Simulation summary

InGaZnO4 in a low-density amorphous state at 4.75 g/cm³, O atom (bonded to 2 Ga and 1 Zn; 3.52 Å from the defect) at an O vacancy (charge +2; the missing O was bonded to 1 In, 1 Ga and 1 Zn; nearest metals Zn at 1.9 Å, In at 2.2 Å, Ga at 2.5 Å, Ga at 3.2 Å and Ga at 3.3 Å) | DFT (r2SCAN) (remark: not checked against measurements; a learned potential made the glass; without the cell's charged background, about 0.2 eV higher per unit of positive charge; with the core hole its sign may differ) | initial-state O 1s binding-energy shift (relative to its element's mean in the defect-free film): 0.11 eV | initial-state O 1s binding-energy shift (relative to the same atom without the defect): 0.61 eV